Calculated properties

compound, system, theory, remark, result
"GaN(0001), with three Cl for every four top Ga atoms", "etch step *GaCl2 + HF(g) → *GaCl2-F + H (on 1 N) (HF splitting its H-F bond), 1.05 nm² cell", ωB97M-V//r²SCAN+rVV10, not checked against measurements; the polar slab has an unscreened field, "adsorption energy of the reactant in the initial state, negative when bound -0.43 eV"
a single Mo adatom on W(110), -, r²SCAN+rVV10, this method missed its lab check on metal adatoms, atomic adsorption energy with respect to the isolated atom (negative means binding) -5.324 eV
"loss of one Cl atom from adsorbed SiCl2I to the surface, forming SiClI* and Cl*, on Si-terminated Mo3Si(110)", -, harmonic transition-state theory on rev-vdW-DF2, this method missed its lab check on barriers, "log₁₀ of the forward rate constant kf (s⁻¹) at 200 °C 9.2; log₁₀ of the forward rate constant kf (s⁻¹) at 300 °C 9.9; log₁₀ of the forward rate constant kf (s⁻¹) at 400 °C 10.3; log₁₀(k_−1/s⁻¹), reverse step, per site with θ = 1 for each reacting adsorbate, T = 300 °C 10.8"
"mono-F-terminated Si(111), one F per top-layer Si", "etch step ClF(g) → Cl (on the site's own Si) + F (on the site's own Si), with the surface's Si-Si (the named bond) and Si-F parted (the first reaction of ClF near the Si-Si back bond of (*Si)3SiF), surface unit cell of 1.15 nm²", HSE06-D3(BJ)//r²SCAN+rVV10 with a ωB97M-V cluster correction, r2SCAN+rVV10 missed its lab check on barriers; another bond may react more easily, "intrinsic activation energy (relative to the adsorbed reactant) 0.98 eV; ETS − E_separated reactants 0.89 eV; barrier height for the reverse reaction 4.89 eV; Ea,overall (largest rise from any state to a later one) 0.98 eV"
gaseous CF3CO, name: trifluoroacetyl radical, r²SCAN-D4//ωB97X-D3(BJ), this method's mean absolute error is over its lab check's limit, adiabatic electron affinity Eea 1.35 eV
substitutional As at a lattice site 3.9 Å below the stepped Ru(10-15) surface, -, RPBE on rescaled rev-vdW-DF2 geometries, the same calculation in rev-vdW-DF2 missed its lab check on pure metals, formation energy of substitutional As at the Ru site relative to AsH3(g) − 3/2 H2(g) and Ru(s) 0.45 eV
amorphous InGaZnO4 of low density (5.53 g/cm³), "O atom (bonded to 4 In; 3.62 Å from the defect) at an O vacancy holding one H (charge +1; as H on metal; the missing O was bonded to 1 In and 2 Zn; nearest metals Zn at 1.5 Å, Zn at 1.6 Å, In at 2.5 Å, Ga at 2.9 Å and Zn at 3.4 Å)", DFT-r2SCAN, "not checked against measurements; a learned potential made the glass; without the cell's charged background, about 0.2 eV higher per unit of positive charge; with the core hole its sign may differ", initial-state contribution to the O 1s binding energy shift from the average over O atoms in the defect-free film -0.01 eV; initial-state O 1s core-level binding energy shift relative to the same atom in the defect-free structure 0.12 eV
the reaction CH3CH(CH3)NC(CH3)NC(CH2)CH3* → CH3C(CH2)NC(CH3)NC(CH3)CH3* + H* on Ni-terminated δ-Ni2Si(100) (axes b < a < c), -, rev-vdW-DF2, -, "C–H distance in the transition state, breaking bond 1.59 Å; magnitude of the TS imaginary frequency with the slab atoms held fixed 728 1/cm; q_ads(TS), net Bader charge -0.85 e; zero-point energy contribution to the forward activation barrier -0.16 eV"